First-principles data

crystal & space group & functional & remark & result \\
\hline
Bi2O2S & P-3m1 & AM05 & - & volume 18 Å³ per atom \\
tetragonal Al$_{2}$Fe$_{3}$Ga & P4/mmm, #123 & HSE03 & doubtful: it relaxed to a cell whose proportions differ from the given one's by over 8% & net moment 1.3 μB per atom \\